Calculations on Mo diffusion in bulk Ir with PBEsol (remark: the same calculation in r2SCAN missed its lab check) yield a diffusion barrier of the Mo_IrV_Ir pair of 3.13 eV.
Calculations on interstitial H in amorphous Sn-Zn-O with an Sn/Zn atomic ratio of 1/1 (155-atom sample no. 4, Fermi level at the conduction band minimum, against ½H2) with r2SCAN (remark: a learned potential made the glass; the activation energy is too high, to judge by measurements on In-Ga-Zn oxides) yield a formation plus migration energy for long-range diffusion, from the lowest-energy site, charge state +1 of -0.22 eV.
Calculations on Re/RuO2(110) (single adatom, bare surface) (including any reaction with the surface) with PBEsol (remark: the same calculation in r2SCAN+rVV10 missed its lab check; it reacts with the surface, and a lower structure may well be missing; the slab's magnetism may be an artefact) yield an adatom binding energy Eb, free-atom reference (positive = bound) of 7.85 eV.
With rev-vdW-DF2, we obtain for chlorine transfer to the surface (SiH3Cl* → SiH3* + Cl*) on Si-terminated C54-TiSi2(111) with an initial I adatom density of 5.9 nm⁻² (1.36 nm² cell) (remark: this method missed its lab check on clean surfaces' barriers; the surface itself rearranges; the layer has a lower arrangement that the search missed; the path may rise further; only an estimate, as no saddle converged) an Ea,rev (from separately adsorbed products) of 0.94 eV.
With rev-vdW-DF2, we obtain for an ordered monolayer of the aminosilane C11H19NSi (O-H* + R-SiMe2(NMe2) → O-SiMe2R* + HNMe2, R = benzyl) on (0001) plane of low quartz (α-SiO2) with a silanol number of 9.7 OH/nm² (all geminal) (2.44 molecules per nm², 2 per cell) (remark: this kind of calculation missed its lab check) an adlayer thickness from the outermost atom of the uncoated surface to that of the adsorbates, disregarding hydrogen of 5.9 angstrom.
Calculations on the aqueous cleavage of the Si-O bond of Si(OH)3-OH by water (helped by acetic acid) (3 further explicit waters, etchant at 1 mol/L, associative path) with LC-ωPBE-D3(BJ)/SMD//B3LYP-D4 (remark: this method missed its lab check) yield a Gibbs free energy barrier at 25 °C (largest rise from the reactants or any preceding minimum) of 66.9 kJ mol⁻¹ and a log10 k (Eyring, per bond, k in s⁻¹, 25 °C, 1 M etchant) of 1.1.
With r2SCAN with half a core hole, we obtain for an O atom (neighbours In at 2.09 Å (which has 6 O), In at 2.11 Å (6 O), In at 2.19 Å (5 O); 3.45 Å from the defect) at an O vacancy (charge 0; the missing O was bonded to 4 In; nearest metals In at 2.1 Å, In at 2.2 Å, In at 2.6 Å, In at 2.7 Å and Zn at 3.3 Å) in amorphous indium-zinc oxide (5:1 In:Zn) (1 eV broadening, energy scale calibrated to ZnO's measured peak) (remark: not checked against measurements; a learned potential made the glass; the structure isn't a minimum in HSE06) an O K-edge absorption intensity at the top of peak 1 of 3 (as a cross section) of 0.92 Mb, an O K-edge XANES peak height (absolute cross section, 2nd of 3 peaks) of 0.69 Mb and a maximum cross-section of the 3rd of 3 peaks in the O K-edge absorption spectrum of 0.90 Mb.
With r2SCAN, we obtain for B grain-boundary diffusion in fcc Rh along the Σ5 (310)[001] symmetric tilt boundary (remark: this method missed its lab check) a Q ∥ [001] (incl. any defect formation) of 1.12 eV, a Q ∥ [1-30] (incl. any defect formation) of 0.96 eV, a change in diffusion activation energy from bulk to boundary (direction of lowest activation energy) of -1.20 eV and an effective boundary activation energy with segregation, Qgb + E_seg, minus the bulk activation energy (lowest-Q direction) of -2.28 eV.
Calculations on O-deficient site (V_O) with added N close to the a-ZrO2/a-Al2O3 interface (0.1 Å into the amorphous Al2O3 from interface 1) with HSE06 (remark: one site in one model; the defect moves or rebonds away from this site; a lower structure may be missing; includes a wider rearrangement of the stack; not checked against measurements) yield a N binding energy with EF at midgap of a-ZrO2 (free-atom reference, positive = bound) of 2.00 eV.
Calculations on a Pd interstitial defect in orthorhombic Mo2C (space group Pbcn) with r2SCAN (remark: not checked against measurements) yield a heat of solution of Pd from bulk palladium of 5.27 eV.
With TASK, we obtain for O-deficient site (V_O) with added F close to the a-La2O3/a-SiO2 interface (3.1 Å into the amorphous La2O3 from interface 1) (remark: one site in one model; the glass itself may hold the carrier; the same calculation in HSE06 missed its lab check) a thermodynamic transition level ε(+1/0) relative to the valence band maximum of amorphous La2O3 of 3.86 eV and a thermodynamic transition level ε(0/-1) relative to the valence band maximum of amorphous La2O3 of 4.14 eV.
With r2SCAN+rVV10, we obtain for Sc-doped antipolar orthorhombic Pbca HfO2 with 6.25% Sc on the cation sites and 1.56% charge-compensating O vacancies on the O sites (clamped to the polar phase's (111) plane at +2% biaxial strain, in its own lowest orientation, one quasi-random Hf30Sc2O63 cell) (remark: not checked against measurements) a min(apc, bpc, cpc) of 5.049 angstrom, a length of the middle pseudocubic axis of 5.090 angstrom and a longest pseudocubic lattice constant of 5.269 angstrom.
Calculations on Sr on Hf's site in HfZrO4 (space group Pc) (polar orthorhombic phase, Hf and Zr in alternate (001) planes, charge -1, spin 1/2, about C1 symmetry, nucleus: O with 2 Hf at 2.04 to 2.14 Å and 1 Zr at 2.16 Å, 4.56 Å from the atom with the most spin) with r2SCAN on HSE06 geometries (remark: this charge is never the stable one; in a test radical the isotropic part was over 25% off the all-electron value) yield a ¹⁷O A_iso of -4.06 MHz and an anisotropic part b of the ¹⁷O hyperfine interaction (A∥ = a_iso + 2b) of -3.99 MHz.
Calculations on Pd adatom on a freestanding GaS monolayer with r2SCAN+rVV10 (remark: not checked against measurements) yield a binding energy of the free neutral atom to the sheet (positive if bound) of 2.29 eV.
With HSE06-D3(BJ) on r2SCAN+rVV10 geometries, we obtain for a HfSe2-supported SnSSe layer (S-Sn-Se upward) in AbC CaB registry (sites lettered from the bottom, anions in capitals, strained to a common lattice) (remark: not checked against measurements) a Δφ (electrostatic potential in vacuum, above minus below) of 380.4 mV.
Calculations on the reaction BBr2* → BBr* + Br* on W(110) with optB88-vdW//rev-vdW-DF2 (remark: not checked against measurements) yield an energy change of the surface reaction, each species adsorbed on its own of -1.17 eV.
Calculations on an O atom (bonded to 3 In and 1 Ga; 2.85 Å from the defect) at an O vacancy holding one H (charge +1; as H on metal; the missing O was bonded to 1 In and 2 Ga; nearest metals Ga at 1.8 Å, Ga at 2.0 Å, In at 2.6 Å, In at 3.3 Å and In at 3.3 Å) in amorphous In-Ga oxide (In:Ga = 2:1) with HSE06 on r2SCAN geometries (remark: such values missed their lab check; a learned potential made the glass) yield an oxygen-17 quadrupolar coupling C_Q of 2.25 MHz.
Calculations on an Al atom (in C2H6Al; bonded to 2 C, and to 2 O of the surface) of the adsorbed product of the step O-H* + AlMe3 → O-AlMe2* + CH4 on HfO2(-111) (monoclinic, hydroxylated, 2.3 terminal OH nm⁻² + 2.3 bridging OH nm⁻²) (coverage 0.76 per nm²) with HSE06 ΔSCF on r2SCAN+rVV10 geometries (remark: its lab check passed, but had no case like this; its calibration, in a metal, may not carry over; the product may have lower forms) yield a binding energy Eb of the aluminum 2p3/2 level with respect to the vacuum level of the surface without adsorbates (calibrated to one measured line) of 78.04 eV.
With r2SCAN+rVV10, we obtain for the band of the twist of NH2 bonded to Hf and Si (the highest in wavenumber of 3 such; one mode per cell) at the reacting site after the step N-H* + HfBr4 → N-HfBr3* + HBr on β-Si3N4(0001) with 6.0 NH2/nm² and 6.0 NH/nm² (1.5 nm² cell) (remark: not checked against measurements; the product may have lower forms) a surface-normal component of the infrared intensity per cell of 4.1 km/mol.
Calculations on the reaction Si-O + NH3 → Si-NH2 + H-O of one molecule with one Si-O bond in non-crystalline La2Si2O7 (at one 1.61 Å bond picked as typical, with the attacked Si bonded to 4 O, and the leaving O to 1 Si and 2 La at angles of 95° and 139° to the bond) with transition-state theory on r2SCAN+rVV10 (remark: not checked against measurements; a learned potential made the glass; other bonds change too; may be several orders of magnitude too high; the search is unsure in glasses with a metal; the attacked bond doesn't fully break; no tunnelling or back reaction) yield a log10 of the reaction rate per bond in s⁻¹ at 25 °C, in equilibrium with the gas at 1 bar of -32.1.
With HSE06, we obtain for Li on the Al site in monoclinic ordered In0.125Al0.875N (space group Cm) (an ordered alloy, on the 2a site with 4 N neighbours at a mean 1.91 Å) a dNN(Li–N) at q = +4 of 1.92 angstrom, an off-centre displacement of the Li atom at charge +4 of 1.05 angstrom, a dNN(Li–N) at q = +3 of 1.83 angstrom, an off-centre displacement of the Li atom at charge +3 of 0.94 angstrom, a dNN(Li–N) at q = +2 of 1.87 angstrom and an off-centre displacement of the Li atom at charge +2 of 0.41 angstrom.
With PBE0-D3(BJ)//ωB97X-D3(BJ), we obtain for the reactant complex of the gas-phase insertion MoCp2Cl2 + SiF2 → Mo(SiClF2)Cp2Cl (singlet) (remark: not checked against measurements) an enthalpy change from the free reactants at 298 K of -74.6 kJ mol⁻¹.
With CCSD(T)//ωB97X-D3(BJ), we obtain for the gas-phase dissociative electron attachment e⁻ + AsCl2(NEt2) → AsCl(NEt2)⁻ + Cl (remark: not checked against measurements) a thermodynamic energy threshold E_thr at 0 K of 1.83 eV.
Calculations on the AlI2* + CuI* → AlI3* + Cu* step on the (101) facet of θ-phase CuAl2 with Al/Cu termination with optB88-vdW//rev-vdW-DF2 (remark: this method puts whole depositions too far uphill) yield an energy change of the surface reaction, each species adsorbed on its own of -0.04 eV.
With PW6B95-D3(BJ)//ωB97X-D3(BJ), we obtain for the reactant complex of the gas-phase abstraction Ti(N(CH3)2)2Cl2 + H → Ti(N(CH3)2)2Cl + HCl (doublet) (remark: not checked against measurements) an enthalpy change from the free reactants at 298 K of -27.5 kJ mol⁻¹.
Calculations on Cd on Zr's site in monoclinic ZrO2 (space group P21/c) (net spin 1 μB at charge +1 and 0 μB at charge 0) with HSE06 (remark: the same atoms are lower as another defect; the host also self-traps holes; from an extrapolated curve; such barriers missed their lab check, and real ones can be far lower) yield an Eb,p (classical, CC diagram, q = 0 before capture) of 0.05 eV and a Marcus barrier for hole capture in charge state 0 of 0.06 eV.
With ωB97X-D3(BJ), we obtain for the protonolysis reaction MoO(NH2)2Cl2(g) + NH3(g) → MoO(NH2)3Cl(g) + HCl(g) a reacting Mo-Cl bond length in reactant 1 of 2.44 angstrom, a Mayer bond order of the reacting Mo-Cl bond in the first reactant of 0.91, a Mo Hirshfeld charge (first reactant) of 0.86 e, a length of the reacting H–N bond in the second reactant of 1.01 angstrom and a Mayer bond order of the reacting H-N bond in the second reactant of 1.00.
Calculations on the gas-phase dissociative electron attachment e⁻ + ZrCl3(NMe2) → ZrCl3⁻ + NMe2 with CCSD(T)//ωB97X-D3(BJ) (remark: not checked against measurements; a ground state's spin is unsure) yield a thermodynamic energy threshold E_thr at 0 K of 2.53 eV.
Calculations on the gas-phase abstraction SiH2I2 + NH2 → SiHI2 + NH3 with ωB97M-V//ωB97X-D3(BJ) yield an Eckart tunnelling factor κ at 100 °C for the highest TS of 1.5, an Eckart tunnelling factor κ at 200 °C for the highest TS of 1.3, an Eckart tunnelling factor κ at 300 °C for the highest TS of 1.2 and an Eckart tunnelling factor κ at 400 °C for the highest TS of 1.1.
Calculations on an F atom (bonded to Mo; one of 3 alike) of intact adsorbed MoF6 on ZnO(10-10) (wurtzite), fluorinated, 11.9 F per square nanometre (coverage 0.75 per nm²) with r2SCAN on r2SCAN+rVV10 geometries (remark: the surface is metastable, as it has a lower form; partly dissociated, with a bond stretched by over 18%; at best metastable, as a reacted form is lower; a bond of the surface opens) yield an atoms-in-molecules (AIM) charge on F in the ground state of -0.55 e and a range of initial-state F 1s core-level shifts among like atoms (max − min) of 0.56 eV.
With optB86b-vdW on r2SCAN geometries, we obtain for Cd migration by the vacancy mechanism in TaN (space group P-6m2) (on N's site, paired with a vacancy of N) (remark: the same calculation in r2SCAN missed its lab check; may not be converged with the cell's size; a structure wasn't relaxed in its final electronic state) an extrinsic diffusion activation energy (fixed vacancy concentration) of 2.63 eV.
With PBEsol, we obtain for the band of the C-H stretch of CH3 bonded to Mo and Si (the 3rd highest in wavenumber of 3 such; one mode per cell) at the reacting site before the step F* + SiMe3* → SiMe3F (earlier: SiMe3F dissociates at its bond to F) on bare Mo(110) (1.1 nm² cell) (remark: not checked against measurements) a surface-normal component of the infrared intensity per cell of 0.2 km/mol.